Crystal  Case  Method  Remark  Ga 2p BE shift referenced to the gallium-on-aluminum defect with charge 0 [eV]
aluminium nitride  Ga-H pair (Ga_Al–H_i), charge -1, atom: Ga with 4 N at 1.94 to 1.96 Å, part of the defect  PBEsol ΔSCF on r2SCAN geometries  such values missed their lab check, which had only other elements  -0.43